- trigonal Te [P3121], (10-11) surface, 18.9 Å film: DFT (PBEsol) (remark: doubtful: the cells may differ in a second way, such as a distortion that only some of them made, so their differences needn't come from the stated change) surface energy per unit area 0.3 J m⁻²
- PdPt5Ge3 [Amm2, No. 38]: DFT-LDA ΔHf -0.4 eV per atom
- Ta6InSn [Pm-3, No. 200], neutral antisite In on the Ta sublattice, 32-atom simulation cell, with respect to the elemental phases: PET-MAD-S 1.6 (machine-learned potential) E_form 0.6 eV
- ordered Ba0.75Sr0.25Cl2 [Pm-3m, No. 221]: DFT-LDA bulk modulus B 42 GPa